formula & space group & theory & result \\
\hline
TmFe5P3 & Pnma & DFT-r2SCAN & net magnetisation without the 4f contribution 0.00 μB per formula unit \\
monoclinic Pd2AuBi2 intermetallic & C2/m, #12 & DFT-r2SCAN & interband contribution to ε2 at 0.5 eV 88; interband contribution to ε2 at 0.75 eV 55; interband contribution to ε2 at 1 eV 44; interband contribution to ε2 at 1.25 eV 34; interband contribution to ε2 at 1.5 eV 30; interband contribution to ε2 at 2 eV 24 \\
tetragonal LiLaPH & P4/nmm, #129 & DFT-r2SCAN & formation energy relative to the convex hull 5 meV atom⁻¹; cohesive energy (E_coh) 3.95 eV per atom; density ρ 4.37 g/cm³ \\
orthorhombic SrAgIn intermetallic & Pnma, #62 & DFT-r2SCAN & average QTAIM charge of Sr 1.34 e; average QTAIM charge of Ag -0.94 e; average QTAIM charge of In -0.41 e \\
orthorhombic Ca2NiSn6 intermetallic & Amm2, #38 & DFT-r2SCAN & density of states at the Fermi level 0.41 per eV per atom \\
LaTa2Ru2 & I4/mmm & DFT-r2SCAN & 450 nm reflectance 50 %; 550 nm reflectance 52 %; 633 nm reflectance 52 %; 650 nm reflectance 52 % \\
monoclinic InSbS4 & P2/m, #10 & r2SCAN+rVV10 & bulk modulus B0 34 GPa \\
monoclinic Ag3Au2Zn4 intermetallic & C2/m, #12 & DFT-r2SCAN & ratio of absorption cross-section to particle volume for a small sphere suspended in water at wavelengths of 400 to 700 nm 25 μm²/μm³; ratio of absorption cross-section to particle volume for a small sphere suspended in water at wavelengths of 700 to 1350 nm 0.68 μm²/μm³ \\
tetragonal HfTaSi (hafnium tantalum silicide) & I4/mmm, #139 & DFT-r2SCAN & average QTAIM charge of Hf 1.41 e; average QTAIM charge of Ta 0.37 e; average QTAIM charge of Si -1.78 e \\
rhombohedral Ag3ZrBr8 (silver zirconium bromide) & R-3m, #166 & r2SCAN+rVV10 & main component Vzz of the EFG tensor at Ag 1.76 ×10²¹ V/m²; η of the EFG at Ag 0.66; main component Vzz of the EFG tensor at Zr -1.63 ×10²¹ V/m²; η of the EFG at Zr 0.00; magnitude of the Zr quadrupole coupling constant 6.93 MHz; frequency of the uppermost Zr NQR line 2.08 MHz \\
monoclinic Mg3Ir2H12 (magnesium iridium hydride) & Cm, #8 & DFT-r2SCAN & volume per atom 8.6 Å³/atom \\
orthorhombic Sc13Hf3 intermetallic & Amm2, #38 & DFT-r2SCAN & plasma energy 1.87 eV; rms Fermi velocity ⟨v_F²⟩^(1/2) 2.01 ×10⁵ m/s; ρλ 32.2 ×10⁻¹⁶ Ω m²; lowest free-carrier plasma energy 1.56 eV; largest principal plasma frequency 2.11 eV; resistivity scaling figure of merit ρλ for the best axis 25.8 ×10⁻¹⁶ Ω m² \\
HoB2 & P6/mmm & DFT-r2SCAN & maximum ρλ over the transport axes 14.3 ×10⁻¹⁶ Ω m² \\
tetragonal Ba5PdAu4 intermetallic & P4/mmm, #123 & DFT-r2SCAN & interband contribution to ε2 at 3 eV 4.3; interband contribution to ε2 at 5 eV 6.0 \\
tetragonal V2Au3 intermetallic & P4/nmm, #129 & DFT-r2SCAN & average interband ε₂ between 800 and 2500 nm 28 \\
trigonal V2W7 intermetallic & P-3m1, #164 & DFT-r2SCAN & average QTAIM charge of V 0.88 e; average QTAIM charge of W -0.25 e \\
tetragonal ScPd9Te2 (scandium palladium telluride) & P4/mmm, #123 & DFT-r2SCAN & unscreened free-carrier plasma energy ħω_p 3.23 eV; minimum unscreened plasma energy over polarizations 2.10 eV; quasi-static Q_LSPR (−ε1/ε2) at 633 nm 0.02; solar-weighted absorptance of an optically thick sample 41 %; fraction of daylight transmitted by a 10-nm-thick film 19 %; energy width ΔE of the hyperbolic window 0.00 eV \\
Y2MgIr3Ge4 & P-4m2 & DFT-r2SCAN & maximum ρλ over the transport axes 39.8 ×10⁻¹⁶ Ω m² \\
FrRuF6 & R-3m & r2SCAN shifted to the HSE06 gap & zero-frequency electronic refractive index 1.61; high-frequency relative permittivity 2.60; refractive index at a wavelength of 589 nm 1.64; birefringence Δn at long wavelengths 0.013; birefringence at a wavelength of 589 nm 0.013; reciprocal dispersive power 31 \\
tetragonal ordered Hf0.5Zr2.5In2 & P4/mmm, #123 & DFT-r2SCAN & maximum ρλ over the transport axes 37.3 ×10⁻¹⁶ Ω m² \\
tetragonal Ca2MnNi4As3 (calcium manganese nickel arsenide) & P-4m2, #115 & DFT-r2SCAN & density of states at the Fermi level 0.54 per eV per atom \\
HfMoSn & I4mm & DFT-r2SCAN & perceptual lightness L* 79; a* coordinate in CIELAB color space -1; b* value 1; chroma in the CIE L*a*b* colour space 1 \\
tetragonal SrMgAu2Zn intermetallic & I-4m2, #119 & DFT-r2SCAN & plasma energy 5.27 eV; rms Fermi velocity ⟨v_F²⟩^(1/2) 7.23 ×10⁵ m/s; ρλ 14.1 ×10⁻¹⁶ Ω m²; lowest free-carrier plasma energy 4.75 eV; largest principal plasma frequency 5.52 eV; resistivity scaling figure of merit ρλ for the best axis 12.3 ×10⁻¹⁶ Ω m² \\
elpasolite K2LiAlF6 & - & DFT-r2SCAN & elastic stiffness constant C11 80.5 GPa; elastic stiffness constant C12 46.4 GPa; elastic stiffness constant C44 47.7 GPa \\